Ruddlesden–Popper NaPrTiO4; DFT (r2SCAN) (remark: 4f levels left out); calculated band gap: 3.04 eV
La7 Nb24 O72 Sc1 [Cm, #8]; hybrid DFT (HSE06); calculated band gap: 3.40 eV
LiCdInSe3 [Cm]; G0W0 with spin-orbit coupling; calculated band gap: 2.37 eV
Ge2 O6 Zr1 [Pbcn, #60]; DD-RSH-CAM with spin-orbit coupling; calculated band gap: 5.99 eV
pyrochlore Y2Ge2O7 [Fd-3m, #227]; PBE0; calculated band gap: 6.02 eV
CuCdVO4 [Cmcm]; DFT-PBEsol; calculated band gap: 1.11 eV
Al16 Ni7 O32 Sn1 [Cm, #8]; r2SCAN+U; calculated band gap: 0.73 eV
Cu1 S2 Sc4 [R-3m, #166]; DFT (r2SCAN); calculated band gap: 0.00 eV
CaO2 [I4/mmm]; hybrid DFT (HSE06); calculated band gap: 5.01 eV
Ho1 Li1 O8 W2 [P2/c, #13]; hybrid DFT (HSE06) (remark: 4f levels left out); calculated band gap: 5.08 eV
RbNaSmNbO5 [P4/nmm]; hybrid DFT (HSE06) (remark: 4f levels left out); calculated band gap: 5.01 eV
In1 O4 Ru1 [P2_1/c, #14]; hybrid DFT (HSE06); calculated band gap: 1.76 eV
Ca1 Cu1 Sn3 [I4mm, #107]; DFT (r2SCAN); calculated band gap: 0.00 eV
Ga1 Mg6 Na1 O8 [P4/mmm, #123]; DFT (r2SCAN); calculated band gap: 3.43 eV
NASICON-type NaHf2(AsO4)3; hybrid DFT (HSE06); calculated band gap: 6.23 eV
CuPN2 [I-42d]; HSE06+D3; calculated band gap: 3.29 eV
Ba2 Se2 Si1 Te2 [P2_1/m, #11]; hybrid DFT (HSE06); calculated band gap: 2.30 eV
Al2 Sn1 Y5 [I4/mcm, #140]; r2SCAN+rVV10; calculated band gap: 0.00 eV
Cd3 Cl2 O2 [P2_1/c, #14]; hybrid DFT (HSE06); calculated band gap: 2.71 eV
Mg2 S1 Se1 [P-4m2, #115]; r2SCANh; calculated band gap: 4.03 eV
tsumgallite (GaO(OH)); hybrid DFT (HSE06); calculated band gap: 5.56 eV [measured: GaO(OH) (α, orthorhombic, Pnma): optical gap = 5.27 eV (direct allowed, sol-gel film on quartz annealed at 300 C, UV-VIS absorption)]
Cd4 Hg1 S5 [R3m, #160], start: r²SCAN; GW (G0W0 from r2SCAN); calculated band gap: 1.72 eV
O5 Ti2 V1 [C2/c, #15]; r2SCAN+U; calculated band gap: 0.60 eV
Ca2 Ni7 P3 Zn1 [I-4m2, #119]; DFT (r2SCAN); calculated band gap: 0.00 eV